Computed values

Calculations on orthorhombic RuSbS (Pbca, orthorhombic) with r2SCAN+rVV10 yield a formation energy from the elements of -0.55 eV per atom. With r²SCAN, we obtain for hexagonal Ni2Ga2Ge (P6_3/mmc, hexagonal) a mass per unit volume of 7.57 g/cm^3, a decomposition energy (negative if stable) of 119 meV per atom, a cohesive energy (E_coh) of 4.00 eV per atom and a DOS at EF of 0.30 per eV per atom. With r²SCAN, we obtain for hexagonal Sc2HfCO2 (P6_3/mmc, hexagonal) a formation energy from the elements of -2.27 eV per atom. With r²SCAN, we obtain for triclinic Ba7Ir2O13 (P1, triclinic) a net magnetization of 0.00 μB/atom. With r²SCAN, we obtain for a (011) slab of orthorhombic RhSiP (Pmn2_1, orthorhombic) a surface energy of 1.50 J/m^2. With r²SCAN, we obtain for tetragonal CoNi2OsRh2Pt3 (I4mm, tetragonal) a shear modulus G of 128 GPa and an E of 330 GPa. Calculations on rhombohedral Na2BiNbO6 (R3, rhombohedral) with r²SCAN yield a shear modulus G of 70 GPa and an E of 179 GPa. With r²SCAN, we obtain for orthorhombic Sr3Mg3Al8 (Immm, orthorhombic) a shear modulus G of 36 GPa and an E of 87 GPa.